Relaxed structures from a DFT study of the reaction SiCl4* → SiCl3* + Cl* on Si-terminated tetragonal WSi2(112) precovered with 2.4 O per nm²

They can include metastable forms and reference structures, such as a clean host or a free molecule. Learned potentials proposed many of the starting structures, and made any amorphous part.

A slab (O3Si60W24), relaxed in rev-vdW-DF2 with the first 48 atoms held:
87
Lattice="12.8777 0 0 -3.2607 9.6582 0 0 0 27.5" pbc="T T F"
Si 3.079 3.092 6
Si 9.518 3.092 6
Si -0.154 6.311 6
Si 6.285 6.311 6
Si 3.051 9.531 6
Si 9.49 9.531 6
Si 5.51 2.3 6.67
Si 11.949 2.3 6.67
Si 2.276 5.519 6.67
Si 8.715 5.519 6.67
Si -0.957 8.739 6.67
Si 5.482 8.739 6.67
W 1.479 1.485 7.322
W 7.918 1.485 7.322
W 4.685 4.705 7.322
W 11.124 4.705 7.322
W 1.451 7.924 7.322
W 7.89 7.924 7.322
Si 3.887 0.671 7.973
Si 10.326 0.671 7.973
Si 0.654 3.89 7.973
Si 7.093 3.89 7.973
Si 3.86 7.109 7.973
Si 10.299 7.109 7.973
Si 3.085 3.098 8.643
Si 9.524 3.098 8.643
Si -0.148 6.317 8.643
Si 6.29 6.317 8.643
Si 3.057 9.537 8.643
Si 9.496 9.537 8.643
W 5.493 2.283 9.294
W 11.932 2.283 9.294
W 2.26 5.503 9.294
W 8.699 5.503 9.294
W -0.973 8.722 9.294
W 5.465 8.722 9.294
Si 1.462 1.468 9.946
Si 7.901 1.468 9.946
Si 4.668 4.688 9.946
Si 11.107 4.688 9.946
Si 1.435 7.907 9.946
Si 7.874 7.907 9.946
Si 3.893 0.676 10.616
Si 10.332 0.676 10.616
Si 0.66 3.896 10.616
Si 7.099 3.896 10.616
Si 3.866 7.115 10.616
Si 10.304 7.115 10.616
W 3.084 3.092 11.297
W 9.51 3.086 11.277
W 6.277 6.297 11.259
W 3.049 9.529 11.275
W 9.491 9.542 11.315
W -0.141 6.319 11.358
Si 5.517 2.284 11.876
Si 11.932 2.287 11.882
Si 2.258 5.513 11.918
Si 8.711 5.503 11.86
Si -0.988 8.722 11.949
Si 5.489 8.736 11.867
Si 1.483 1.523 12.592
Si 1.48 7.944 12.63
Si 4.688 4.681 12.691
Si 11.086 4.705 12.747
Si 7.835 7.872 12.689
Si 7.897 1.461 12.757
W 3.907 0.694 13.198
W 10.389 0.677 13.206
W 0.664 3.888 13.16
W 7.124 3.907 13.191
W 3.927 7.128 13.159
W 10.274 7.124 13.152
Si 3 3.052 13.93
Si 9.464 3.109 13.893
Si 6.22 6.311 13.885
Si 2.975 9.479 13.899
Si 9.337 9.317 14.026
Si 0.026 6.088 14.197
Si 5.429 2.478 14.352
Si 11.788 2.568 14.359
Si 2.514 5.52 14.444
Si 8.533 5.77 14.355
Si 5.362 8.969 14.358
Si -0.962 8.994 14.524
O -1.073 7.27 14.809
O 0.923 0.041 15.194
O 1.274 6.257 15.341
